[ωB97X-D3(BJ)] homogeneous gas reaction in which IrH(PF3)3 oxidatively adds CH4 to afford IrH2(CH3)(PF3)3: q_Hirshfeld(Ir) in the first reactant = -0.23 e, r(C-H) for the reacting bond of reactant 2 = 1.10 Å, C-H Mayer BO (reacting bond, reactant 2) = 1.00, Hirshfeld charge of the carbon atom in the second reactant = -0.17 e